Simulation summary

| compound | system | theory | remark | result |
|---|---|---|---|---|
| reaction Si3H8* → SiH3SiHSiH3* + H* on Si-terminated CoSi2(111) precovered with 6.3 CH2CHCH2 per nm² | periodic surface cell of 1.12 square nanometres | harmonic transition-state theory on rev-vdW-DF2 | this method missed its lab check on clean surfaces' barriers; the surface itself rearranges; an adsorbed state may be short-lived; the search may have missed a lower arrangement of the layer; the barrier may be too low, as DFT didn't follow the whole path | log10 of the reverse rate constant in s⁻¹ at 300 °C, per site at unit coverages 2.8 |
| elementary step Al(CH3)3F* + * → Al(CH3)3* + F* on Mo(321) | - | rev-vdW-DF2 | this method missed its lab check; a bond is so stretched that an adsorbate may be little more than its pieces; only an estimate, as no saddle converged | E_a from the adsorbed reactant 0.40 eV |
| α-cristobalite SiO2(101) with 4.9 single silanols per nm² | reaction O-SiMe3* + AlCl3 → O-AlCl2* + SiMe3Cl (inhibitor's displacement; following O-H* + SiMe3(NMe2) → O-SiMe3* + HNMe2; the grafted Si is bonded to one O of the surface), 1.63 nm² cell | r2SCAN+rVV10 | other bonds change too | ZPE(TS) − ZPE(adsorbed state) 0.01 eV; zero-point vibrational energy (ZPVE) correction to the TS energy, relative to the separated reactants 0.05 eV; ZPE(separated products) − ZPE(separated reactants) 0.03 eV |
| elementary step RuH2(PF3)3* + * → RuH(PF3)3* + H* on Ru(0001) | - | rev-vdW-DF2 | this method missed its lab check | E_a from the adsorbed reactant 0.13 eV |
| gas-phase reaction NH3 + cyclo[OSiH2OSiH2OSiH2OSiH2] → NH2SiH2OSiH2OSiH2OSiH2OH | second reactant: a molecular model of a siloxane ring of four Si; surface modeled: silica | ωB97X-D3(BJ) | - | d(H-N) for the reacting bond of reactant 1 1.01 Å; H–N Mayer bond order in the first reactant (reacting bond) 1.00; length of the reacting Si–O bond in the second reactant 1.63 Å; Mayer bond order of the second reactant's reacting silicon–oxygen bond 1.12; Hirshfeld stockholder charge on the Si atom where the second reactant reacts 0.5 e |
| one Hf atom on suspended graphene with a hexa-vacancy comprising one hexagonal ring | - | HSE06+rVV10 on r2SCAN+rVV10 geometries | the same calculation in r2SCAN+rVV10 missed its lab check | binding energy at the most stable site, relative to the free atom (positive = bound) 10.58 eV; ΔE at the most stable site, relative to an adatom on the defect-free sheet -8.95 eV |
| H–O bond cleavage in adsorbed OH, leaving H* and O*, on tetragonal WSi2(112) with Si termination | - | optB88-vdW//rev-vdW-DF2 | not checked against measurements; the surface itself rearranges | reaction energy at infinite separation of the adsorbed species -0.19 eV |
| gaseous pyridazine | - | ωB97M-V//ωB97X-D3(BJ) | more diffuse functions might bind the anion more; the ion is at best metastable | proportion of C 2p character in the extra electron's orbital in the optimised anion structure 50 %; proportion of N 2p character in the extra electron's orbital in the optimised anion structure 46 %; √⟨r²⟩ of the excess-electron orbital at the anion's equilibrium structure 2.0 Å |